First-principles data

Compound & Symmetry & Case & Theory & Remark & Isotropic hyperfine parameter a for zirconium-91 [MHz] \\
\hline
monoclinic ZrO2 & P21/c & Ga on Zr's site next to Si on Zr's site, charge 0, spin 1/2, about C1 symmetry, nucleus: Zr with 7 O at 2.06 to 2.22 Å, 2.22 Å from the atom with the most spin & DD-PBE0 on HSE06 geometries & a lower, rearranged state exists; the isotropic part is numerically unsure by about 3 MHz; the isotropic part lacks core polarization & 11.2 \\
HfZrO4 & Pc & Al on Zr's site next to F on O's site, polar orthorhombic phase, Hf and Zr in alternate (001) planes, charge -1, spin 1/2, on the O site with 1 Hf and 2 Zr at a mean 2.11 Å, about C1 symmetry, nucleus: Zr with 6 O at 2.08 to 2.44 Å and 1 F at 2.47 Å, with the most spin & DD-PBE0 on HSE06 geometries & hardly checked against measurements for such a metal; much of the isotropic part may be the PAW potential's error; the isotropic part is numerically unsure by about 3 MHz; the orbital term is left out, and may be large; the isotropic part lacks core polarization & 63.9 \\